* rhombohedral ScSe3Y (#161): DFT (r2SCAN) bandgap (r2SCAN, SOC not included) 1.86 eV